First-principles data

crystal  symmetry  functional  remark  mixing energy relative to NbSe2 and NbS2 in the R3m structure [meV per atom]
ordered NbSe1.75S0.25  #160  HSE06+D3(BJ)  doubtful: the cell and its end members may not have kept one structure  -8.611